DFT results

Sc3MgN (space group Pm-3m, cubic) by r2SCAN → net magnetic moment μ 0.0 μB per atom
SrAuIn4 (space group Cmcm, orthorhombic) by r2SCAN → net magnetic moment μ 0.0 μB per atom
Sc6Os7Al16 (space group Fm-3m, cubic) by r2SCAN → net magnetic moment μ 0.0 μB per atom
YThN2 (space group P4/mmm, tetragonal) by r2SCAN → net magnetic moment μ 0.0 μB per atom
LaTc2Ge2 (space group I4/mmm, tetragonal) by r2SCAN → net magnetic moment μ 0.5 μB per atom
MnFeGa (space group Pnma, orthorhombic) by r2SCAN → net magnetic moment μ 1.9 μB per atom
SbSiTe3 (space group R-3) by r2SCAN → net magnetic moment μ 0.0 μB per atom
Y4Al6O15 (space group C2/c, monoclinic) by r2SCAN → net magnetic moment μ 0.0 μB per atom
rutile niobium dioxide by r2SCAN → net magnetic moment μ 0.0 μB per atom
Bi2SeS2 (space group R-3m, rhombohedral) by r2SCAN+D4 → net magnetic moment μ 0.0 μB per atom
TaMo (space group Cmmm) by r2SCAN → net magnetic moment μ 0.0 μB per atom
Fe5Ir3 (space group Cmmm) by r2SCAN → net magnetic moment μ 2.3 μB per atom